Q: What does PBEsol+SOC give for the (010) facet of AlMnSi (Pnma) (4.5 Å slab) (remark: doubtful)?
A: The highest spin moment of any atom is 2.759 μ_B and the max. abs. orbital moment on a single atom is 0.024 μ_B.

Task: estimate the r2SCAN meta-GGA result for the (11-20) surface of Zr2TaMoC4 (R3m) (6.4 Å film).
Answer: surface formation energy 3.01 J/m2

Task: estimate the DFT (PBEsol) result for Rh$_6$Ca$_2$B (Fm$\bar{3}$m).
Answer: volume per atom 14.7 Å^3/atom

Q: What does AM05 give for the (11$\bar{2}$0) facet of Si$_4$C (R$\bar{3}$m) (5.2 Å slab) (remark: doubtful)?
A: The work function Φ is 4.63 eV.

Task: estimate the HSE06+D3(BJ) result for AuBi2F12 (P-1) (remark: doubtful: it includes the strain energy of another functional's geometry).
Answer: E$_f$ -1.52 eV per atom

Q: What does HSE06 hybrid DFT give for Si incorporated on the Mo sublattice in MoN (P3m1) (1 out of 18)?
A: The density of states within about 0.4 eV of the Fermi energy is 0.407 states/eV per atom.

Q: What does DFT (PBEsol) give for NiCo$_2$Zr$_2$ (Immm)?
A: The volume per atom is 14.6 Å^3/atom.

Task: estimate the r2SCAN+SOC result for a neutral Rh vacancy (6-fold site) in Lu4Rh7Ge6 (Im-3m) (34-atom cell).
Answer: density of states within about 0.4 eV of the Fermi energy 0.461 states/eV per atom

Q: What does HISS give for the (11-20) surface of NaLiO2 (P63/mmc) (8.2 Å film)?
A: The ionization energy is 5.36 eV.

Q: What does r2SCAN+D3(BJ) give for BiSbSSe$_2$ (Pm)?
A: The calculated band gap is 0.62 eV.

Q: What does HSE06 hybrid DFT give for Ta substituting for Nb in Y2NbIr3 (P63/mmc) (1 in 6)?
A: The substitution energy is -0.26 eV.

Q: What does DFT (PBEsol) give for a neutral Pd vacancy (site 4 of 5) in TiPd14Sn (P4/mmm) (32-atom cell, from the pure elements)?
A: The E$_{form}$ is 1.23 eV.

Task: estimate the DFT (PBEsol) result for Ni2GeSi (Pmc21).
Answer: E$_f$ -0.47 eV per atom

Task: estimate the r2SCAN meta-GGA result for the (100) facet of NiFe$_3$Mn (I4mm) (9.7 Å slab).
Answer: surface formation energy 2.17 J/m2

Task: estimate the HSE06 hybrid DFT result for the (110) facet of TiSiC$_2$ (Pmc2$_1$) (11.4 Å slab).
Answer: calculated band gap 1.60 eV

Task: estimate the AM05 result for SrBa$_3$O$_4$ (Amm2).
Answer: E$_f$ -2.60 eV per atom

Task: estimate the r2SCAN meta-GGA result for Ni6ZnGa8 (R-3).
Answer: a-axis length 6.961 Å, lattice constant c 14.53 Å, calculated density 7.966 g/cm^3, average nearest-neighbour interatomic distance 2.415 Å and minimum nearest-neighbour distance 2.409 Å

Q: What does r2SCAN+rVV10 give for a neutral Ga vacancy defect (site 3 of 6) in Ga$_6$InAs$_6$Sb (Cm) (42-atom simulation cell, with respect to the elemental phases) (remark: doubtful: it includes the strain energy of another functional's geometry)?
A: The E$_{form}$ is 3.72 eV.

Q: What does DFT (PBEsol) give for a (110) film of Ta2S3 (about 11 Å thick, with Mo for the outermost Ta)?
A: The work function Φ is 3.66 eV.

Q: What does HSE06 hybrid DFT give for MgBaO$_2$ (P3$_1$21)?
A: The E$_f$ is -2.63 eV per atom.

Task: estimate the DFT (PBEsol) result for MgNaCsO$_2$ (C2/c).
Answer: volume per atom 16.7 Å^3/atom

Task: estimate the DFT (PBEsol) result for Mn incorporated on the Cu sublattice in Cu$_4$AgGd (F$\bar{4}$3m) (1 out of 16).
Answer: density of states within about 0.4 eV of the Fermi energy 0.509 states/eV per atom, spin polarization P close to the Fermi level -12.25 %, net spin magnetization integrated over the cell 31.95 μ_B and highest spin moment of any atom 6.997 μ_B

Q: What does HSE06 hybrid DFT give for the (001) facet of Co$_3$TaTi$_2$ (Imma) (17.6 Å slab)?
A: The calculated band gap is 0.00 eV.

Task: estimate the r2SCAN meta-GGA result for a neutral Rh vacancy in RuRh2Co (P4/mmm) (32-atom cell).
Answer: average outward relaxation of the first-neighbor shell around the defect -0.033 Å and largest displacement magnitude among host-lattice atoms 0.038 Å

Task: estimate the r2SCAN+SOC result for neutral Bi on the Y site (site 1 of 2) in BiSn$_5$Y$_8$ (I$\bar{4}$) (28-atom simulation cell, with respect to the elemental phases) (remark: doubtful: it includes the strain energy of another functional's geometry).
Answer: E$_{form}$ 1.87 eV

Q: What does PET-MAD-S 1.6 (machine-learned potential) give for the (110) facet of Al$_4$Pt$_2$RhRu (P4mm) (6.5 Å slab)?
A: The surface formation energy is 1.70 J/m2.

Task: estimate the DFT (PBEsol) result for a neutral Zn-on-Te antisite (site 3 of 3) in MgZn5S3Te3 (P3m1) (36-atom cell, from the pure elements).
Answer: E$_{form}$ 3.36 eV

Task: estimate the HSE06 hybrid DFT result for a neutral Zr vacancy defect (4-fold site) in CuZr$_4$N$_2$ (P2$_1$/m) (28-atom simulation cell, with respect to the elemental phases) (remark: doubtful: it includes the strain energy of another functional's geometry).
Answer: E$_{form}$ 4.95 eV

Q: What does HSE06 hybrid DFT give for a (101) film of Sc3CuAl2 (about 12 Å thick ({310} on the underlying cubic axes), with Mg for the outermost Al)?
A: The calculated band gap is 0.00 eV.

Q: What does r2SCAN meta-GGA give for Cd incorporated on the Zn sublattice in ZnCaTeO$_5$ (C2/c) (1 out of 4)?
A: The lattice constant b is 9.311 Å, the lattice constant c is 7.511 Å, the mean dopant-site bond length (CN = 4) is 2.095 Å and the relative change in volume per atom is 3.200 %.

Task: estimate the DFT (PBEsol) result for the (11$\bar{2}$0) facet of Ga$_2$InRhSc$_4$ (R$\bar{3}$m) (9.5 Å slab).
Answer: calculated band gap 0.00 eV

Q: What does rVV10 give for tetragonal RuTa?
A: The density of states within about 0.4 eV of the Fermi energy is 0.987 states/eV per atom.